Compound & System & Method & Remark & Result \\
\hline
amorphous InGaZnO4 (a-InGaZnO4) & In atom (bonded to 6 O; to 5 O without the defect; 2.85 Å from the defect) at interstitial H (charge -1; as a hydroxyl; nearest metals Ga at 2.6 Å, Ga at 2.7 Å, In at 2.9 Å, Ga at 3.0 Å and Ga at 3.4 Å) & HSE06 on r²SCAN geometries & such values missed their lab check, which had only other elements; a learned potential made the glass; metals trap two of the electrons, and in HSE06 such forms are almost never as stable as charge +1; includes a lasting rearrangement of the glass & quadrupole coupling C_Q of ¹¹⁵In 327 MHz \\
amorphous 1:3:6 indium-gallium-zinc oxide & In atom (bonded to 6 O; 2.67 Å from the defect) at an O vacancy holding two H (charge +2; as one H on metal and a hydroxyl; the missing O was bonded to 2 Ga and 1 Zn; nearest metals Ga at 1.8 Å, Ga at 1.9 Å, Zn at 2.6 Å, Zn at 3.2 Å and Ga at 3.4 Å) & LAK on r²SCAN geometries & such values missed their lab check, which had only other elements; a learned potential made the glass & quadrupole coupling C_Q of ¹¹⁵In -241 MHz \\
amorphous In-Ga-Zn oxide (In:Ga:Zn = 2:1:3) & In atom (bonded to 6 O; to 5 O without the defect; 3.48 Å from the defect) at interstitial H (charge -1; as H on metal; nearest metals Zn at 1.7 Å, Zn at 1.7 Å, Zn at 2.6 Å, Zn at 2.7 Å and Zn at 3.0 Å) & LAK on r²SCAN geometries & such values missed their lab check, which had only other elements; a learned potential made the glass; usually not the lowest form at this charge; includes a lasting rearrangement of the glass; the sign means little, as η is near 1 & quadrupole coupling C_Q of ¹¹⁵In 171 MHz \\
a-InGaO (In:Ga = 2:1) & In atom (bonded to 5 O; 2.64 Å from the defect) at interstitial H (charge +1; as a hydroxyl; nearest metals In at 2.5 Å, In at 2.6 Å, In at 2.7 Å, In at 2.7 Å and Ga at 3.2 Å) & r2SCAN & such values missed their lab check, which had only other elements; a learned potential made the glass & quadrupole coupling C_Q of ¹¹⁵In 128 MHz; field-gradient asymmetry η 0.80 \\